Computed values

| Crystal | Symmetry | Method | (ρλ)_max (worst transport axis) [×10⁻¹⁶ Ω m²] |
|---|---|---|---|
| Pd<sub>2</sub>Pt<sub>3</sub>Al<sub>2</sub> | C2/m | r²SCAN | 13.1 |